Computed values

tetragonal Cs2RuCl5F in I4mm was studied in r²SCAN+rVV10, where its mean Bader basin volume (Cs) equals 35.6 Å³, its mean Bader basin volume (Ru) equals 12.1 Å³, its mean Bader basin volume (Cl) equals 29.5 Å³ and its mean Bader basin volume (F) equals 17.9 Å³.